With PBE, we obtain for the (11-20) surface of BeMgO2 (P3m1) (9.1 Å film) a specific surface energy of 0.53 J/m^2.